Computed values

[TASK] O interstitial near the SiO₂/4H-SiC(1-100) interface, 0.1 Å into the amorphous SiO2 from interface 2, bonded to 3 Si at charge +2, bonded to 2 Si at charge -2 (remark: one site in one model; includes a wider rearrangement of the stack; the defect moves or rebonds away from this site; its depth differs with its charge; the same calculation in HSE06 missed its lab check): effective correlation energy U (charge +1) = 0.82 eV